Task: estimate the r2SCAN result for NaLiMnIBr3 (P1) (remark: doubtful: the cell and its end members may not have kept one structure).
Answer: formation energy referenced to the I-4 phases of NaLiMnI4 and NaLiMnBr4 -0.224 meV atom⁻¹